Calculated properties

r2SCAN+rVV10 predicts that the (101̄) Sn1 Te5 surface [No. 10] has an E_vac − E_F of 4.70 eV.

DFT-r2SCAN predicts that the (201) C5 Ni3 Pr4 surface [No. 12] (spin-unpolarized) has an E_vac − E_F of 3.06 eV.

DFT-r2SCAN gives the (210) Al1 Ta4 Te8 surface [No. 216] an E_vac − E_F of 4.46 eV.

DFT-r2SCAN predicts that the (010) Fe5 Ga2 Si1 surface [No. 12] has an E_vac − E_F of 4.43 eV.

DFT-r2SCAN predicts that the (212) Bi1 Nb1 Ti2 surface [No. 131] has an E_vac − E_F of 3.72 eV.

r2SCAN+rVV10 predicts that the (100) Nb8 Ru1 surface [No. 69] has an E_vac − E_F of 4.55 eV.

DFT-r2SCAN gives the (110) Mg1 Ni4 Pt1 surface [No. 216] an E_vac − E_F of 4.32 eV.

r2SCAN+rVV10 gives the (110) Bi1 Te7 Y4 surface [No. 115] an E_vac − E_F of 4.24 eV.

DFT-r2SCAN predicts that the (101) surface of SrW2O6 [Pnma] has an E_vac − E_F of 2.23 eV.

r2SCAN+rVV10 predicts that the (201̄) Ta2 Te3 surface [No. 12] has an E_vac − E_F of 4.82 eV.

DFT-r2SCAN gives the (113) Co2 In4 Tc1 surface [No. 123] an E_vac − E_F of 4.14 eV.

DFT-r2SCAN predicts that the (110) D03 FeCo₃ surface has an E_vac − E_F of 4.84 eV.

DFT-r2SCAN gives the (105) surface of Y2BC2 [I4/mmm] an E_vac − E_F of 2.84 eV.

DFT-r2SCAN gives the (131) B33 HfPt surface an E_vac − E_F of 3.81 eV.

DFT-r2SCAN gives the (130) surface of Zr3FeN [Cmcm] an E_vac − E_F of 3.75 eV.

DFT-r2SCAN predicts that the (10-10) surface of Sc3SnN2 [P63/mmc] has an E_vac − E_F of 3.07 eV.